Computed values

Formula	Space group	Case	Functional	Remark	Unpaired electrons (charge +1)	Unpaired electrons (charge 0)
6H-Ba$_4$Ta$_2$O$_9$	#176	$\mathrm{La_{Ba}}$ defect, on the 2b lattice site at 0, 0, 0	r2SCAN with HSE06 band edges	further charges may be stable	0.00	1
tetragonal lanthanum vanadate	#141	$\mathrm{Cl_{O}}$ defect	r2SCAN with HSE06 band edges	-	0.00	1